hexagonal Ge2Sb2Te5 (+2% uniaxial strain along [11-20], other dimensions held) was studied in rev-vdW-DF2, where its calculated minimum direct band gap equals 0.274 eV. When unstrained Ge2Sb2Te5 (hexagonal, P-3m1) is measured, the optical gap is 0.5 eV.